Computed values

According to DFT-LDA, TaWS3Se in P3m1 has an average DOS within approximately ±0.2 eV of the Fermi level of 0.431 states/eV per atom.